the gas-phase addition CrO2Cl2 + H2 → Cr(OH)2Cl2 was studied in transition-state theory with Eckart tunneling on PW6B95-D3(BJ)//ωB97X-D3(BJ) (remark: not checked against measurements; needs a change of spin, so may be far slower; may be far slower at low pressure; a path in another spin may be far faster), where its log10(k∞/cm³ molecule⁻¹ s⁻¹) at 100 °C on the singlet surface equals -29.1, its log10(k∞/cm³ molecule⁻¹ s⁻¹) at 200 °C on the singlet surface equals -25.9, its log10(k∞/cm³ molecule⁻¹ s⁻¹) at 300 °C on the singlet surface equals -23.6 and its log10(k∞/cm³ molecule⁻¹ s⁻¹) at 400 °C on the singlet surface equals -22.0.
Within transition-state theory with Eckart tunneling on ωB97M-V//ωB97X-D3(BJ), the gas-phase protolysis RhCl3 + HCOOH → Rh(HCOO)Cl2 + HCl (remark: this method missed its lab check on rates; a ground state's spin is unsure; needs a change of spin, so may be far slower; overstated, as the saddle lies below the reactants) is found to have a log10(k∞/cm³ molecule⁻¹ s⁻¹) at 100 °C on the singlet surface of -12.1, a log10(k∞/cm³ molecule⁻¹ s⁻¹) at 200 °C on the singlet surface of -12.6, a log10(k∞/cm³ molecule⁻¹ s⁻¹) at 300 °C on the singlet surface of -12.9 and a log10(k∞/cm³ molecule⁻¹ s⁻¹) at 400 °C on the singlet surface of -13.1.